{"compound": "Li6SbAs", "space_group": "R-3m", "system": "(10-10) surface, 5.2 Å film", "method": "PBEsol", "surface energy [J/m²]": 0.92}
{"compound": "CoAuSi2", "space_group": "Pmn21", "system": "(100) surface, 7.0 Å film", "method": "LDA", "remark": "doubtful: it includes the strain energy of another functional's geometry", "surface energy [J/m²]": 1.65}